Cu2FeSnSe4 [Fmm2] (-2.4% biaxial strain in the (100) plane) was studied in PW91, where its total magnetic moment per atom equals 0.00 μB/atom. Within PBEsol, CrFeB8 [P2/m] (+1.2% biaxial strain in the (001) plane) is found to have a longest B bond length in the first coordination shell of 2.258 Å and a lattice strain perpendicular to the (001) planes of -0.271 %. Cu₂Ir [P3̄m1] (biaxially strained by -4.5% in the (0001) plane, cell otherwise fixed) was studied in PBE, where its electronic DOS in a window of about ±0.2 eV centered on the Fermi energy equals 0.569 states/eV per atom, its strain energy per atom equals 104.5 meV/atom and its ⟨σ∥⟩ (tension positive) equals -32.15 GPa. Within PBEsol, Cd₃CoO₄ [Pm] is found to have a density ρ of 6.489 g cm⁻³, a mean nearest-neighbour distance of 2.041 Å, an a of 5.633 Å, a cell length b of 3.440 Å, a c-axis length of 6.077 Å and a conventional-cell β of 90.93 degrees. Within rVV10, NbO2 [R-3m] is found to have an electronic DOS in a window of about ±0.2 eV centered on the Fermi energy of 0.862 states/eV per atom and a mean carrier speed at the Fermi energy of 2.640 10⁵ m/s. Within PBEsol, SnGeSi [Imma] is found to have a formation enthalpy of 0.11 eV/atom. Within RPBE+U, calcite-type InBO3 [R-3c] is found to have a calculated smallest direct gap of 3.512 eV. Within LDA, Re2MoO9 [P4/mmm] (+3% biaxial strain in the (110) plane) is found to have an a of 3.767 Å, a c-axis length of 11.61 Å, a density ρ of 6.178 g cm⁻³, a mean nearest-neighbour distance of 1.889 Å, a shortest bond length from Mo to its first coordination sphere of 1.884 Å and a longest Mo bond length in the first coordination shell of 1.978 Å. Measurements on CoP (Pnma) find a formation enthalpy of -30 kcal/mol (orthorhombic, 298 K). CoP [Pnma] was studied in PET-OMat-S (machine-learned potential), where its formation enthalpy equals -0.60 eV/atom. Within HSE06, Al₂BiLaO₆ [Imm2] is found to have a calculated band gap of 4.13 eV. Within mBJ, wolframite nickel(II) tungstate (biaxially strained by +1.5% in the (001) plane, cell otherwise fixed) is found to have a total magnetic moment per atom of 0.33 μB/atom. lead zirconate titanate 50/50 (Pb₂ZrTiO₆) [Pmm2] was studied in WC, where its calculated smallest direct gap equals 2.334 eV.